DFT results

Task: estimate the r2SCAN-D4/SMD//B3LYP-D4 result for the aqueous reaction Si(NH2)2F-NHSiH3 + HF2⁻ (Si–N scission, SiN_x cluster model) (explicit solvation by 4 further H2O, 1 mol dm⁻³ etchant, by an associative mechanism) (remark: this method missed its lab check).
Answer: Gibbs energy of the reactant complex relative to the separated reactants (25 °C) 14.1 kJ/mol, Gibbs energy of the first transition state relative to the separated reactants (Si-F forms and H transfer, 25 °C) 31.8 kJ/mol, Gibbs energy of the first intermediate relative to the separated reactants (adduct, 25 °C) -7.1 kJ/mol, Gibbs energy of the second transition state relative to the separated reactants (H transfer, 25 °C) -4.1 kJ/mol, Gibbs energy of the second intermediate relative to the separated reactants (adduct, 25 °C) -38.7 kJ/mol and Gibbs energy of the third transition state relative to the separated reactants (Si-F forms, 25 °C) 10.6 kJ/mol

Q: What does LC-ωPBE-D3(BJ)/SMD//B3LYP-D4 give for aqueous Ge-H hydrolysis of the SiGe model cluster GeH(SiH3)F-H by H2O (associative pathway in pure water, 3 extra explicit H2O) (remark: this method missed its lab check)?
A: The Gibbs energy of the reactant complex relative to the separated reactants (25 °C) is 19.0 kJ/mol, the Gibbs energy of the intermediate relative to the separated reactants (adduct, 25 °C) is 18.8 kJ/mol, the Gibbs energy of the second transition state relative to the separated reactants (Ge-H breaks and 4 H transfers, 25 °C) is 136.9 kJ/mol and the Gibbs energy of the product complex relative to the separated reactants (25 °C) is 5.6 kJ/mol.

Task: estimate the ωB97M-V/SMD//B3LYP-D4 result for the aqueous oxidation of the Si-Si bond of Si(SiH3)F2-SiH3 (a cluster model of silicon) by peracetic acid with HF (3 additional explicit water molecules, 1 M preassociated etchant, stepwise oxidation) (remark: this method missed its lab check).
Answer: Gibbs energy of the reactant complex relative to the separated reactants (25 °C) 19.0 kJ/mol, Gibbs energy of the first transition state relative to the separated reactants (Si-O forms and H transfer, 25 °C) 35.5 kJ/mol, Gibbs energy of the intermediate relative to the separated reactants (adduct, 25 °C) 35.0 kJ/mol, Gibbs energy of the second transition state relative to the separated reactants (Si-O forms, Si-Si breaks, O-O breaks and H transfer, 25 °C) 58.0 kJ/mol and Gibbs energy of the product complex relative to the separated reactants (25 °C) -542.4 kJ/mol

Task: estimate the ωB97M-V/C-PCM//B3LYP-D4 result for the breaking of the Si–N bond by aqueous H3PO4 in a Si(OSiH3)3-NHSiH3 cluster representing silicon oxynitride (explicit solvation by 3 further H2O, 1 mol dm⁻³ etchant, by an associative mechanism) (remark: this method missed its lab check).
Answer: Gibbs energy of the reactant complex relative to the separated reactants (25 °C) 28.6 kJ/mol, Gibbs energy of the first transition state relative to the separated reactants (Si-O forms, 25 °C) 60.5 kJ/mol, Gibbs energy of the intermediate relative to the separated reactants (adduct, 25 °C) 23.4 kJ/mol, Gibbs energy of the second transition state relative to the separated reactants (Si-N breaks, 25 °C) 27.6 kJ/mol and Gibbs energy of the product complex relative to the separated reactants (25 °C) -12.2 kJ/mol

Q: What does r2SCAN-D4/SMD//B3LYP-D4 give for the aqueous cleavage of the Si-H bond of Si(SiH3)2(OH)-H (a cluster model of silicon) by F⁻ (3 further explicit waters, etchant at 1 mol/L, associative path) (remark: this method missed its lab check)?
A: The Gibbs energy of the reactant complex relative to the separated reactants (25 °C) is 15.8 kJ/mol, the Gibbs energy of the first transition state relative to the separated reactants (Si-F forms, 25 °C) is 42.6 kJ/mol, the Gibbs energy of the intermediate relative to the separated reactants (adduct, 25 °C) is 34.3 kJ/mol, the Gibbs energy of the second transition state relative to the separated reactants (Si-H breaks and 2 H transfers, 25 °C) is 63.1 kJ/mol and the Gibbs energy of the product complex relative to the separated reactants (25 °C) is -46.8 kJ/mol.

Task: estimate the PBE0-D3(BJ)/SMD//B3LYP-D4 result for the reaction in which H2O2 oxidizes the Si-Si bond of the silicon model cluster SiH2(OH)-SiH2OH in water (reactants plus 3 explicit H2O, etchant conc. 1 M, multistep oxidative route) (remark: this method missed its lab check).
Answer: Gibbs energy of the reactant complex relative to the separated reactants (25 °C) 10.1 kJ/mol, Gibbs energy of the first intermediate relative to the separated reactants (adduct, 25 °C) 75.5 kJ/mol, Gibbs energy of the second intermediate relative to the separated reactants (adduct, 25 °C) 33.0 kJ/mol, Gibbs energy of the third transition state relative to the separated reactants (2 Si-O bonds form, Si-Si breaks, O-O breaks and 2 H transfers, 25 °C) 75.4 kJ/mol and Gibbs energy of the product complex relative to the separated reactants (25 °C) -542.1 kJ/mol

Task: estimate the PBE0-D3(BJ)/SMD//B3LYP-D4 result for the aqueous cleavage of the Si-H bond of SiH-H on an edge of a ten-atom cage cut from silicon and capped with H, as on a (100) face (a cluster model of silicon) by OH⁻ (explicit solvation by 3 further H2O, 1 mol dm⁻³ etchant, by an associative mechanism) (remark: this method missed its lab check).
Answer: Gibbs energy of the reactant complex relative to the separated reactants (25 °C) 29.3 kJ/mol, Gibbs energy of the first transition state relative to the separated reactants (Si-O forms, 25 °C) 58.8 kJ/mol, Gibbs energy of the first intermediate relative to the separated reactants (adduct, 25 °C) 27.4 kJ/mol, Gibbs energy of the second transition state relative to the separated reactants (Si-H breaks, 25 °C) 68.6 kJ/mol, Gibbs energy of the second intermediate relative to the separated reactants (with the bond broken and a new group on the center, 25 °C) 48.1 kJ/mol and Gibbs energy of the product complex relative to the separated reactants (25 °C) -54.4 kJ/mol

Q: What does ωB97M-V/C-PCM//B3LYP-D4 give for the aqueous oxidation of the Si-Ge bond of Si(GeH3)(OH)2-GeH3 (a cluster model of SiGe) by peracetic acid with HF (3 additional explicit water molecules, 1 M preassociated etchant, stepwise oxidation) (remark: this method missed its lab check)?
A: The Gibbs energy of the reactant complex relative to the separated reactants (25 °C) is 13.7 kJ/mol, the Gibbs energy of the first transition state relative to the separated reactants (Si-O forms and H transfer, 25 °C) is 71.6 kJ/mol, the Gibbs energy of the intermediate relative to the separated reactants (adduct, 25 °C) is 58.4 kJ/mol, the Gibbs energy of the second transition state relative to the separated reactants (Ge-O forms, Si-Ge breaks and O-O breaks, 25 °C) is 83.4 kJ/mol and the Gibbs energy of the product complex relative to the separated reactants (25 °C) is -471.5 kJ/mol.

Task: estimate the PBE0-D3(BJ)/SMD//B3LYP-D4 result for the wet chemical oxidation of the Ge-Sn bond in GeSn (cluster model GeH3-SnH3) by aqueous H2O2 (3 additional explicit water molecules, 1 M etchant, single-step oxidation) (remark: this method missed its lab check).
Answer: Gibbs energy of the reactant complex relative to the separated reactants (25 °C) 26.0 kJ/mol, Gibbs energy of the transition state relative to the separated reactants (Ge-O forms, Sn-O forms, Ge-Sn breaks and O-O breaks, 25 °C) 148.1 kJ/mol and Gibbs energy of the product complex relative to the separated reactants (25 °C) -301.3 kJ/mol

Q: What does r2SCAN-D4/SMD//B3LYP-D4 give for SiGe oxide etching by aqueous HF plus H3O⁺ (cluster Ge(OH)2F-OSiH3, Ge-O bond broken) (1 M pre-complexed etchant, +3 explicit H2O, associative route) (remark: this method missed its lab check)?
A: The Gibbs energy of the reactant complex relative to the separated reactants (25 °C) is 25.3 kJ/mol, the Gibbs energy of the first intermediate relative to the separated reactants (adduct, 25 °C) is 9.0 kJ/mol, the Gibbs energy of the second intermediate relative to the separated reactants (adduct, 25 °C) is -5.0 kJ/mol, the Gibbs energy of the third transition state relative to the separated reactants (Ge-O forms and H transfer, 25 °C) is 24.8 kJ/mol, the Gibbs energy of the third intermediate relative to the separated reactants (adduct, 25 °C) is -7.9 kJ/mol and the Gibbs energy of the fourth transition state relative to the separated reactants (2 H transfers, 25 °C) is 1.9 kJ/mol.

Task: estimate the PBE0-D3(BJ)/SMD//B3LYP-D4 result for the aqueous cleavage of the Si-O bond of Si(CH3)3-OSi(OH)3 (a cluster model of a silylated oxide or low-k film) by acid hydrolysis with H3O⁺ (3 additional explicit water molecules, 1 M etchant, direct pathway without adduct formation) (remark: this method missed its lab check; probably too high, as the hydronium must stay beside the bond).
Answer: Gibbs energy of the reactant complex relative to the separated reactants (25 °C) 18.2 kJ/mol, Gibbs energy of the transition state relative to the separated reactants (Si-O forms, Si-O breaks and H transfer, 25 °C) 99.1 kJ/mol and Gibbs energy of the product complex relative to the separated reactants (25 °C) 37.4 kJ/mol

Q: What does ωB97M-V/C-PCM//B3LYP-D4 give for Si-N bond breaking by HF(aq) plus H3O⁺(aq) in SiCN modeled as a Si(NH2)3-NHSi(CH3)3 cluster (1 M pre-complexed etchant, +3 explicit H2O, associative route) (remark: this method missed its lab check)?
A: The Gibbs energy of the reactant complex relative to the separated reactants (25 °C) is -52.0 kJ/mol, the Gibbs energy of the first transition state relative to the separated reactants (Si-F forms, 25 °C) is -30.0 kJ/mol, the Gibbs energy of the first intermediate relative to the separated reactants (adduct, 25 °C) is -117.2 kJ/mol, the Gibbs energy of the second transition state relative to the separated reactants (Si-O forms, 25 °C) is -68.2 kJ/mol, the Gibbs energy of the second intermediate relative to the separated reactants (adduct, 25 °C) is -95.9 kJ/mol and the Gibbs energy of the third transition state relative to the separated reactants (2 H transfers, 25 °C) is -71.9 kJ/mol.

Q: What does PBE0-D3(BJ)/SMD//B3LYP-D4 give for the aqueous cleavage of the Si-O bond of SiF3-OSO2OH (a cluster model of SiO2 in sulfuric acid) by acid hydrolysis with H3O⁺ (explicit solvation by 3 further H2O, 1 mol dm⁻³ etchant, by an associative mechanism) (remark: this method missed its lab check; probably too high, as the hydronium must stay beside the bond)?
A: The Gibbs energy of the reactant complex relative to the separated reactants (25 °C) is -11.4 kJ/mol, the Gibbs energy of the first transition state relative to the separated reactants (Si-O forms, 25 °C) is 13.2 kJ/mol, the Gibbs energy of the first intermediate relative to the separated reactants (adduct, 25 °C) is 10.3 kJ/mol, the Gibbs energy of the second intermediate relative to the separated reactants (adduct, 25 °C) is 0.1 kJ/mol, the Gibbs energy of the third transition state relative to the separated reactants (Si-O breaks and 2 H transfers, 25 °C) is 18.7 kJ/mol and the Gibbs energy of the third intermediate relative to the separated reactants (adduct, 25 °C) is 6.1 kJ/mol.

Q: What does ωB97M-V/SMD//B3LYP-D4 give for the aqueous cleavage of the In-O bond of In(OH)2(H2O)-OZn(OH)(H2O)2 (a cluster model of an oxide of In, Ga, Zn or Sn, such as IGZO or ITO) by H2O2 (keeping its O-O bond) (3 further explicit waters, etchant at 1 mol/L, a path on which the metal first binds the new group) (remark: this method missed its lab check; includes the metal's uptake of water; the metal may hold too few waters; forms with a further bridge, which can be much lower, were left out)?
A: The Gibbs energy of the reactant complex relative to the separated reactants (25 °C) is -0.1 kJ/mol, the Gibbs energy of the first transition state relative to the separated reactants (In-O forms, 25 °C) is 10.5 kJ/mol, the Gibbs energy of the first intermediate relative to the separated reactants (with the bond whole and a new group other than water on the metal, 25 °C) is 1.8 kJ/mol, the Gibbs energy of the second transition state relative to the separated reactants (H transfer, 25 °C) is 2.3 kJ/mol, the Gibbs energy of the second intermediate relative to the separated reactants (with the bond whole and a new group other than water on the metal, 25 °C) is -5.4 kJ/mol and the Gibbs energy of the third transition state relative to the separated reactants (H transfer, 25 °C) is 26.7 kJ/mol.

Task: estimate the ωB97M-V/SMD//B3LYP-D4 result for the aqueous cleavage of the Si-O bond of Si(OSiH3)2(CH3)-OSiH3 (a cluster model of a low-k organosilicate) by HCl (3 further explicit waters, etchant at 1 mol/L, its parts already together, direct path with no adduct) (remark: this method missed its lab check).
Answer: Gibbs energy of the reactant complex relative to the separated reactants (25 °C) 34.9 kJ/mol, Gibbs energy of the transition state relative to the separated reactants (Si-Cl forms, Si-O breaks and 2 H transfers, 25 °C) 88.5 kJ/mol and Gibbs energy of the product complex relative to the separated reactants (25 °C) 67.0 kJ/mol

Q: What does ωB97M-V/SMD//B3LYP-D4 give for Si-F acid hydrolysis of SiH2(SiH3)-F with H3O⁺ (halogen-etched Si cluster model, aqueous) (explicit solvation by 3 further H2O, 1 mol dm⁻³ etchant, by an associative mechanism) (remark: this method missed its lab check; probably too high, as the hydronium must stay beside the bond)?
A: The Gibbs energy of the reactant complex relative to the separated reactants (25 °C) is 35.4 kJ/mol, the Gibbs energy of the intermediate relative to the separated reactants (adduct, 25 °C) is 46.1 kJ/mol, the Gibbs energy of the second transition state relative to the separated reactants (Si-F breaks and H transfer, 25 °C) is 72.3 kJ/mol and the Gibbs energy of the product complex relative to the separated reactants (25 °C) is 68.9 kJ/mol.

Q: What does ωB97M-V/SMD//B3LYP-D4 give for the oxidation of the Si-Si bond in the silicon cluster model SiH(SiH3)2-SiH3 by aqueous H2O2/NH3 (3 additional explicit water molecules, 1 M preassociated etchant, stepwise oxidation) (remark: this method missed its lab check)?
A: The Gibbs energy of the reactant complex relative to the separated reactants (25 °C) is 28.5 kJ/mol, the Gibbs energy of the first transition state relative to the separated reactants (Si-O forms, 25 °C) is 56.8 kJ/mol, the Gibbs energy of the intermediate relative to the separated reactants (with the bond whole, 25 °C) is 45.3 kJ/mol, the Gibbs energy of the second transition state relative to the separated reactants (Si-O forms, Si-Si breaks, O-O breaks and H transfer, 25 °C) is 87.3 kJ/mol and the Gibbs energy of the product complex relative to the separated reactants (25 °C) is -450.5 kJ/mol.

Q: What does DLPNO-CCSD(T)/CBS//B3LYP-D4 plus ωB97M-V/SMD solvation give for Si-O bond breaking by acid hydrolysis (H3O⁺, aqueous) in the Si(OH)2F-OSiH3 cluster model of SiO2 (explicit solvation by 3 further H2O, 1 mol dm⁻³ etchant, by an associative mechanism) (remark: this method missed its lab check; probably too high, as the hydronium must stay beside the bond)?
A: The Gibbs energy of the reactant complex relative to the separated reactants (25 °C) is 35.1 kJ/mol, the Gibbs energy of the first intermediate relative to the separated reactants (adduct, 25 °C) is 66.5 kJ/mol, the Gibbs energy of the second transition state relative to the separated reactants (2 H transfers, 25 °C) is 95.5 kJ/mol, the Gibbs energy of the second intermediate relative to the separated reactants (adduct, 25 °C) is 86.6 kJ/mol, the Gibbs energy of the third transition state relative to the separated reactants (Si-O breaks, 25 °C) is 87.3 kJ/mol and the Gibbs energy of the product complex relative to the separated reactants (25 °C) is 60.3 kJ/mol.

Task: estimate the ωB97M-V/C-PCM//B3LYP-D4 result for the aqueous cleavage of the Hf-N bond of Hf(OH)3-NHHf(OH)3 (a cluster model of the oxidised surface of a nitride of Hf) by H3PO4 (3 further explicit waters, etchant at 1 mol/L, a path on which the metal first binds the new group) (remark: this method missed its lab check; includes the metal's uptake of water; the metal may hold too few waters; forms with a further bridge, which can be much lower, were left out).
Answer: Gibbs energy of the reactant complex relative to the separated reactants (25 °C) -138.1 kJ/mol, Gibbs energy of the first transition state relative to the separated reactants (Hf-O forms, 25 °C) -133.0 kJ/mol, Gibbs energy of the intermediate relative to the separated reactants (with the bond whole and a new group other than water on the metal, 25 °C) -213.4 kJ/mol and Gibbs energy of the product complex relative to the separated reactants (25 °C) -265.2 kJ/mol

Task: estimate the DLPNO-CCSD(T)/CBS//B3LYP-D4 plus ωB97M-V/SMD solvation result for the aqueous cleavage of the Si-O bond of SiH2(OSiH3)-OSiH3 (a cluster model of hydrogen silsesquioxane) by water (3 further explicit waters, in pure water, associative path) (remark: this method missed its lab check).
Answer: Gibbs energy of the reactant complex relative to the separated reactants (25 °C) 29.2 kJ/mol, Gibbs energy of the first intermediate relative to the separated reactants (adduct, 25 °C) 50.9 kJ/mol, Gibbs energy of the second transition state relative to the separated reactants (H transfer, 25 °C) 86.8 kJ/mol, Gibbs energy of the second intermediate relative to the separated reactants (adduct, 25 °C) 84.6 kJ/mol and Gibbs energy of the product complex relative to the separated reactants (25 °C) 36.5 kJ/mol

Q: What does ωB97M-V/C-PCM//B3LYP-D4 give for the aqueous cleavage of the Si-Si bond of SiH2(OH)-SiH2SiH3 (a cluster model of silicon) by OH⁻ (3 further explicit waters, etchant at 1 mol/L, associative path) (remark: this method missed its lab check)?
A: The Gibbs energy of the reactant complex relative to the separated reactants (25 °C) is -16.8 kJ/mol, the Gibbs energy of the first transition state relative to the separated reactants (Si-O forms, 25 °C) is 29.6 kJ/mol, the Gibbs energy of the first intermediate relative to the separated reactants (adduct, 25 °C) is 8.3 kJ/mol, the Gibbs energy of the second intermediate relative to the separated reactants (with the bond broken and a new group on the center, 25 °C) is -30.8 kJ/mol, the Gibbs energy of the third transition state relative to the separated reactants (H transfer, 25 °C) is -18.1 kJ/mol and the Gibbs energy of the product complex relative to the separated reactants (25 °C) is -106.9 kJ/mol.

Q: What does ωB97M-V/SMD//B3LYP-D4 give for aqueous-phase Si–O bond scission in the SiO2 cluster model Si(OH)2F-OSi(OH)3 by HF in the presence of acetic acid (1 M pre-complexed etchant, +3 explicit H2O, associative route) (remark: this method missed its lab check)?
A: The Gibbs energy of the reactant complex relative to the separated reactants (25 °C) is 12.0 kJ/mol, the Gibbs energy of the first transition state relative to the separated reactants (Si-F forms, 25 °C) is 28.1 kJ/mol, the Gibbs energy of the first intermediate relative to the separated reactants (adduct, 25 °C) is 13.0 kJ/mol, the Gibbs energy of the second transition state relative to the separated reactants (2 H transfers, 25 °C) is 34.0 kJ/mol, the Gibbs energy of the second intermediate relative to the separated reactants (adduct, 25 °C) is 29.1 kJ/mol and the Gibbs energy of the third transition state relative to the separated reactants (Si-O breaks, 25 °C) is 32.6 kJ/mol.

Q: What does r2SCAN-D4/SMD//B3LYP-D4 give for the Si-O bond-breaking step in wet etching of Ga silicate by aqueous HF (cluster model Si(OH)3-OGa(OH)2(H2O)) (explicit solvation by 3 further H2O, 1 mol dm⁻³ etchant, by an associative mechanism) (remark: this method missed its lab check; includes the metal's uptake of water; the metal may hold too few waters; forms with a further bridge, which can be much lower, were left out)?
A: The Gibbs energy of the reactant complex relative to the separated reactants (25 °C) is -21.0 kJ/mol, the Gibbs energy of the first transition state relative to the separated reactants (Si-F forms, 25 °C) is 18.6 kJ/mol, the Gibbs energy of the first intermediate relative to the separated reactants (adduct, 25 °C) is 14.6 kJ/mol, the Gibbs energy of the second transition state relative to the separated reactants (2 H transfers, 25 °C) is 23.8 kJ/mol, the Gibbs energy of the second intermediate relative to the separated reactants (adduct, 25 °C) is -5.8 kJ/mol and the Gibbs energy of the third transition state relative to the separated reactants (Si-O breaks, 25 °C) is 12.2 kJ/mol.

Q: What does ωB97M-V/C-PCM//B3LYP-D4 give for OH⁻ attack on Si(SiH3)3–F (molecular model of silicon after a halogen etch) in water with rupture of the Si–F bond (1 further explicit water, etchant at 1 mol/L, associative path) (remark: this method missed its lab check; with so few waters the separated reactants lie too high, so the etchant seems too reactive)?
A: The Gibbs energy of the reactant complex relative to the separated reactants (25 °C) is 31.8 kJ/mol, the Gibbs energy of the intermediate relative to the separated reactants (adduct, 25 °C) is -57.8 kJ/mol, the Gibbs energy of the second transition state relative to the separated reactants (Si-F breaks, 25 °C) is -54.2 kJ/mol and the Gibbs energy of the product complex relative to the separated reactants (25 °C) is -66.9 kJ/mol.